Crystal & System & Theory & Remark & θ$_{max}$(N–Hf–O) [°] \\
\hline
gaseous Hf(NMe2)3(OH)⁻ & doublet, anion of: tris(dimethylamido)(hydroxo)hafnium & ωB97X-D3(BJ) & more diffuse functions might bind the anion more; the ion is at best metastable & 152 \\